beta-Si3N4 (0001) surface, 6.0 NH2/nm² + 6.0 NH/nm², reaction N-H* + Hf(MeCp)2Me(OMe) → N-Hf(MeCp)2(OMe)* + CH4 (first ligand exchange), periodic surface cell, 1.50 nm²
functional: rev-vdW-DF2//r2SCAN+rVV10
remark: r2SCAN+rVV10 missed its lab check on barriers
barrier height referenced to the adsorbed state: 1.58 eV
ETS − E(separated reactants): 0.93 eV
Eb,rev referenced to the adsorbed products: 2.11 eV
overall activation energy, largest rise from any state to a later one, with desorption included: 1.58 eV

H-passivated Si(110), reaction SnH4(g) + H* → SnH3* + H2(g) (exchange with a surface group; the molecule's Sn atom gives one of its own H atoms to the leaving group, and takes the surface's) at a surface Si atom, periodic surface cell, 1.25 nm²
functional: RPBE//r2SCAN+rVV10
remark: not checked against measurements
barrier height referenced to the adsorbed state: 1.91 eV
ETS − E(separated reactants): 2.00 eV
Eb,rev referenced to the adsorbed products: 2.05 eV
overall activation energy, largest rise from any state to a later one, with desorption included: 2.00 eV

amorphous SiO2 surface with an OH density of 4.1 nm⁻², etch step (*O)2Si(OH)2 + HF(g) + H2O(g) → (*O)2SiF(OH) + H2O(g) + H2O(g) (HF replacing OH, with H2O as the proton's relay), Si site, starting Si-O bonds (Å): 1.60, 1.63, 1.64, 1.64, cell 1.45 nm²
functional: ωB97M-V//r2SCAN+rVV10 with a CCSD(T) cluster correction
remark: r2SCAN+rVV10 missed its lab check on barriers; one patch of a glass that a learned potential made; one site of one small amorphous model; the surface is metastable, as it has a lower form
E(TS) − E(adsorbed state): 0.74 eV
ETS − E_separated reactants: -0.49 eV
reverse barrier height referenced to the adsorbed products: 0.58 eV
overall energy barrier, desorption included (largest energy rise from any state to any later state): 0.99 eV

clean GaN(0001) with N adatoms, strained by +3.0% in its plane, reaction 2 N (adatoms) → N2(g) (desorption of a group V dimer) at two adatoms in neighbouring hollows (bare N and bare N), not counting the cost of moving one adatom there from the 2×2 pattern, 1.11 nm² cell
functional: r2SCAN+rVV10
remark: not checked against measurements; a spin crossing wasn't calculated; the surface rearranged as it relaxed
forward activation energy: 2.92 eV

4H-SiC(0001), with one H on each top Si atom, reaction Si-H* + MoO2Cl2 → Si-MoO2Cl* + HCl (ligand exchange on a hydrogen-ended surface), periodic surface cell, 0.98 nm²
functional: RPBE//r2SCAN+rVV10
remark: not checked against measurements; a spin crossing wasn't calculated; on the hexagonally stacked one of this polytype's two terraces; the saddle covers only part of the step
barrier height referenced to the adsorbed state: 1.75 eV
ETS − E(separated reactants): 1.89 eV

amorphous HfO2 with 6.7 OH per nm², reaction AlMe2(OiPr) → AlMe(OiPr)* + Me* (AlMe2(OiPr) = isopropoxodimethylaluminium), 1.19 nm² cell
functional: rev-vdW-DF2//r2SCAN+rVV10
remark: r2SCAN+rVV10 missed its lab check on barriers; includes a rearrangement of the surface; one patch of a glass that a learned potential made
surface reaction barrier starting from the adsorbed state: 0.85 eV

amorphous Ta2O5 with 4.7 OH per nm², reaction [C6H5N]H* + Ru(EtCp)2 → [C6H5N]Ru(EtCp)* + EtCpH (Ru(EtCp)2 = bis(ethylcyclopentadienyl)ruthenium) at a full inhibitor layer of aniline (bound by aniline + OH* → C6H6N* + H2O; 3.9 per nm²), less one molecule per cell,, 1.27 nm² cell
functional: ωB97M-V//r2SCAN+rVV10
remark: not checked against measurements; crowded by its periodic images; one patch of a glass that a learned potential made; the slab has a lower form
surface reaction barrier starting from the adsorbed state: 3.04 eV

Cu(111) with a terrace Cl coverage of 1.1 nm⁻², etch step *CuCl + *Cl → CuCl2(g) (the Cu is an adatom, and takes Cl from the terrace), 0.88 nm^2 surface supercell
functional: rev-vdW-DF2//r2SCAN+rVV10
remark: not checked against measurements; a higher saddle may lie on the way; the saddle may be that of another motion
barrier height: 0.19 eV
reverse barrier height referenced to the adsorbed products: 0.36 eV

Si(001)-(2×1)-H surface, reaction GeH4(g) + H* → GeH3* + H2(g) (exchange with a surface group; the molecule's Ge atom gives one of its own H atoms to the leaving group, and takes the surface's) at a surface Ge atom next to Ge, periodic surface cell, 2.36 nm²
functional: rev-vdW-DF2//r2SCAN+rVV10
remark: not checked against measurements; a lower path may exist
barrier height referenced to the adsorbed state: 1.93 eV
ETS − E(separated reactants): 1.75 eV
Eb,rev referenced to the adsorbed products: 2.26 eV
overall activation energy, largest rise from any state to a later one, with desorption included: 1.93 eV

hydroxylated m-ZrO2(-111) surface (4.5 bridging OH/nm²), reaction C4H12NSi* + H2 → C4H13NSi + H* at a full inhibitor layer of bis(dimethylamino)dimethylsilane (bound by SiMe2(NMe2)2 + H* → SiC4H12N* + C2H7N; 2.3 per nm²), simulation cell cross-section 1.33 nm²
functional: r2SCAN+rVV10
remark: this method missed its lab check on layers' densities and losses; a higher saddle may lie on the way
surface reaction barrier starting from the adsorbed state: 1.84 eV
energy of the transition state with respect to the separated reactants: 1.71 eV

amorphous Al2O3 with 7.2 OH per nm², carrying the product of O-H* + MoOCl4 → O-MoOCl3* + HCl, reaction MoOCl3* + H2 → MoHCl3(OH)*, 1.11 nm² cell
functional: optB88-vdW//r2SCAN+rVV10
remark: not checked against measurements; one patch of a glass that a learned potential made; the slab has a lower form
surface reaction barrier starting from the adsorbed state: 2.04 eV
energy of the transition state with respect to the separated reactants: 1.90 eV
reaction energy before product desorption, relative to the separated reactants, with the surface annealed: 0.52 eV

fluorinated w-ZnO(10-10) (11.9 F/nm²), ligand transfer F* + SiCl(CH3)3 → Cl* + SiF(CH3)3, which hands Cl to a top Zn atom (originally bonded to 4 F and 1 O), 1.34 nm^2 surface supercell
functional: r2SCAN+rVV10
remark: this method missed its lab check on barriers; the surface is metastable, as it has a lower form
E(TS) − E(adsorbed state): 0.65 eV
ETS − E_separated reactants: -0.06 eV
reverse barrier height referenced to the adsorbed products: 1.13 eV
overall energy barrier, desorption included (largest energy rise from any state to any later state): 0.65 eV